DFT results

Crystal  Symmetry  Case  Functional  Remark  Result
gas-phase dissociative ionization e⁻ + MoCl5(SMe2) → MoCl4(SMe2)⁺ + Cl + 2 e⁻  -  -  PBE0-D3(BJ)//ωB97X-D3(BJ)  not checked against measurements  thermodynamic energy threshold E_thr at 0 K 9.88 eV
(101) Pt2 Si1 surface  I4/mmm  outer planes as cut: Pt/Si/Pt/Pt at depths of 0.0/0.8/1.7/3.3 Å, axes: 4.0 × 4.0 × 6.0 Å  rev-vdW-DF2  not checked against measurements  γ_surf 1.5 J m-2
Ga1 In1 O4 Zn1  P2/m  V_In–H_i pair, Ga and Zn ordered in rows, charge -2, Cs symmetry, local vibrational mode: the highest of 3, mainly a stretch of O-H  RPBE at r2SCAN's lattice  -  wave number within the harmonic approximation 3522 1/cm
amorphous In-Ga-Zn oxide (In:Ga:Zn = 2:2:1)  -  O atom (bonded to 1 In, 1 Ga and 2 Zn at 1.86 to 2.16 Å), defect-free, quenched sample 8  LAK on r2SCAN geometries  such values missed their lab check; a learned potential made the glass  oxygen-17 quadrupolar coupling C_Q 2.65 MHz
amorphous gallium zinc oxide with an atomic Ga:Zn ratio of 5:1  -  Ga atom (bonded to 5 O; 3.81 Å from the defect) at an O vacancy holding one H (charge -1; as H on metal; the missing O was bonded to 2 Ga and 1 Zn; nearest metals Ga at 1.2 Å, Ga at 1.8 Å, Zn at 2.5 Å, Ga at 3.3 Å and Ga at 3.3 Å)  r²SCAN  not checked against measurements; a learned potential made the glass; metals trap two of the electrons, and in HSE06 such forms are almost never as stable as charge +1; without the cell's charged background, about 0.2 eV higher per unit of positive charge; with the core hole its sign may differ  initial-state Ga 1s core-level shift (CLS) from the mean Ga binding energy in the defect-free film -0.15 eV; initial-state gallium 1s core-electron binding energy minus that of the same atom without the defect 0.01 eV
InMe3 adsorbed on amorphous Al2O3 with 7.2 F per nm²  -  coverage 0.90 per nm², intact  ωB97M-V//r2SCAN+rVV10  not checked against measurements; one small patch, and a learned potential made the glass; the surface is metastable, as it has a lower form; at best metastable, as a reacted form is lower in r2SCAN+rVV10; a bond of the surface opens  ΔE_ads (negative means binding) -0.93 eV
CH2CCCCH2 on the Ru/Si-terminated CsCl-type RuSi(110) surface  -  -  rev-vdW-DF2  -  minimum adsorbate–surface C–Ru distance 1.98 Å; minimum adsorbate–surface C–Si distance 1.94 Å; intra-adsorbate C–H bond length 1.09 Å; longest intra-adsorbate C-C bond length 1.43 Å
amorphous In-Ga-Zn oxide (In:Ga:Zn = 2:1:1)  -  Zn atom (neighbours O at 1.86, 1.91, 1.98 and 2.11 Å; nearest metal Zn at 2.72 Å), defect-free, quenched sample 3  r2SCAN ΔSCF  not checked against measurements; a learned potential made the glass  EB(Zn 2p) − ⟨EB(Zn 2p, defect-free film)⟩ 0.02 eV
gas-phase dissociative electron attachment e⁻ + SiMe3(SMe) → SiMe2(SMe) + CH3⁻  -  -  r2SCAN-D4//ωB97X-D3(BJ)  not checked against measurements  thermodynamic energy threshold E_thr at 0 K 3.65 eV
Ti(C6H6)2* → Ti(C6H6)* + C6H6* reaction on aluminum-terminated γ-TiAl(110)  -  -  rev-vdW-DF2  this method missed its lab check; the saddle is mainly another motion than the bond's breaking  Ea from the adsorbed reactant 1.10 eV; TS energy vs. gas-phase reactant 0.38 eV
reaction Ti(CH3CH(CH3)O)2* → Ti(CH3CH(CH3)O)* + CH3CH(CH3)O* on Al-terminated Al3Ti(110)  -  -  optB88-vdW//rev-vdW-DF2  this method puts whole depositions too far uphill  reaction energy with each species adsorbed separately 0.80 eV
c-In2O3  -  Cu_In center, charge 0, spin 1, on the In site with 6 O at a mean 2.18 Å, about S6 symmetry  DD-PBE0 on HSE06 geometries  -  total copper spin population 1.02 electrons; total indium spin population -0.01 electrons; total oxygen spin population 0.99 electrons
amorphous In-Ga-Zn oxide (In:Ga:Zn = 5:1:3)  -  O atom (bonded to 4 Zn at 1.94 to 2.03 Å), defect-free, quenched sample 3  LAK on r2SCAN geometries  such values missed their lab check; a learned potential made the glass  oxygen-17 quadrupolar coupling C_Q 3.04 MHz
gas-phase reaction Ga(allyl)Cl2 → GaCl2 + allyl  -  -  CCSD(T)//PBE0-D3(BJ)  not checked against measurements; the program warned about an electronic state  bond dissociation enthalpy (BDE) at 298 K 254.2 kJ mol⁻¹
dissociation of adsorbed HCN into adsorbed CH and N on the Co/Si-terminated CoSi2(110) surface  -  -  optB88-vdW//rev-vdW-DF2  not checked against measurements  reaction energy with each species adsorbed separately -0.28 eV
Si-terminated MnP-type RhSi(011) with one Si atom replaced by As at a depth of 4.2 Å  -  axes b < a < c  RPBE on rescaled rev-vdW-DF2 geometries  the same calculation in rev-vdW-DF2 missed its lab check on pure metals  substitution energy of As for Si (As referenced to gas-phase AsH3 minus 3/2 H2, Si to solid Si) 0.40 eV
amorphous SiO2 with 4.1×10¹⁴ OH/cm²  -  reaction O-H* + Si(OMe)4 → O-Si(OMe)3* + MeOH (first ligand exchange), 1.45 nm² cell  transition-state theory on ωB97M-V//r2SCAN+rVV10  r2SCAN+rVV10 missed its lab check on barriers; a higher saddle may lie on the way; one patch of a glass that a learned potential made  log10 k (s⁻¹) for barrier crossing from the adsorbed state, 100 °C -5.4; log10 k (s⁻¹) for barrier crossing from the adsorbed state, 200 °C -1.7; log10 k (s⁻¹) for barrier crossing from the adsorbed state, 300 °C 0.7; log10 k (s⁻¹) for barrier crossing from the adsorbed state, 400 °C 2.4
wurtzite Ga0.75Sc0.25N alloyed with B at 4.17% of the cation sites  -  stress-free, one quasi-random Ga34Sc12B2N48 cell, single domain  GGA-PBEsol  not checked against measurements  piezoelectric constant e33 1.46 C/m2; piezoelectric constant e31 -0.50 C/m2; piezoelectric constant e15 -0.24 C/m2; e31,f -1.18 C/m2
gaseous Fe(OH)(Me-amd)⁻  -  quartet, rearranged, anion of: (N,N'-dimethylacetamidinato)(hydroxo)iron  ωB97X-D3(BJ)  -  ZPVE 3.866 eV
Si  Fd-3m  Bi substituting for Si at the Lomer dislocation, Burgers vector 1/2⟨110⟩, line along ⟨110⟩, glide plane (001), core structure: 5/7 ring, one defect per 15.4 Å of line  r²SCAN  the crystal between the cell's cores is strongly sheared  distance between Bi and its closest neighboring atom at the core, charge +1 2.7 Å; Löwdin Q(Bi), core site, charge state +1 0.25 e; distance of the lowest-energy site from the dislocation core centre, charge state +1 3.0 Å; excess Voronoi volume, in the undecorated dislocation core, of the lowest-energy site for defect charge +1 20.7 %
clean (010) face of orthorhombic NiSi (Pnma, shortest axis b)  -  surface Ni atom (bonded to 4 Si, and to O of the adsorbate; 0.1 Å above the adsorbate-free surface's top heavy atom) beside intact adsorbed EtCOOH, coverage 0.89 per nm²  PBEsol ΔSCF on r2SCAN+rVV10 geometries  its lab check passed, but had no case like this; the thin slab distorts; the surface is metastable, as it has a lower form; its calibration, in a metal, may not carry over; at best metastable, as a reacted form is lower; a bond of the surface opens  Ni 2p3/2 core-electron binding energy (CEBE) from EF on a scale anchored to one measured line 852.78 eV
polar orthorhombic (Pca21) ZrO2 with Pr on 6.25% of the cation sites and compensating vacancies on 1.56% of the O sites  -  stress-free, one quasi-random Zr30Pr2O63 cell, single domain, axis 1 the long one and 3 along the polarization as counted from fluorite  GGA-PBEsol  not checked against measurements  piezoelectric strain constant d33 -3.0 pm/V; piezoelectric strain constant d31 -1.9 pm/V; piezoelectric strain constant d32 -3.4 pm/V; piezoelectric strain constant d15 -3.5 pm/V; piezoelectric strain constant d24 9.8 pm/V; effective piezoelectric coefficient d33,f of a clamped film along c -4.81 pm/V
aqueous cleavage of the Si-N bond of SiF2-NH in the ring SiF2NH(SiH2NH)2 (a cluster model of silicon nitride) by F⁻  -  3 further explicit waters, etchant at 1 mol/L, associative path  PBE0-D3(BJ)/SMD//B3LYP-D4  this method missed its lab check  G_rel of the reactant complex (RC) at 25 °C, with the infinitely separated reactants set to zero 26.9 kJ mol⁻¹; Gibbs free energy difference ΔG at 25 °C of transition state 1 (Si-O formation accompanied by H transfer) with respect to the sum of the isolated reactants 76.6 kJ mol⁻¹; Gibbs free energy of the first intermediate (adduct) relative to the separated reactants at 25 °C 34.0 kJ mol⁻¹; free energy of the second transition state (2 hydrogen transfers) with respect to the isolated reactants at 25 °C 50.0 kJ mol⁻¹; second-intermediate free energy referenced to the free reactants (adduct, 25 °C) 7.5 kJ mol⁻¹; ΔG(TS3, Si–F formation) vs. separated reactants at 25 °C 60.2 kJ mol⁻¹
gaseous OsCl4⁺  -  cation of: osmium tetrachloride  ωB97M-V//ωB97X-D3(BJ)  -  ground state multiplicity M 2